Simulation summary

Crystal; Space group; Theory; Remark; ΔE_f [eV per atom]
Au3In2; No. 70; PBEsol; doubtful: it relaxed to a cell whose proportions differ from the given one's by over 8%; -0.10
Ag5Sn; R32; r2SCAN; -; 0.01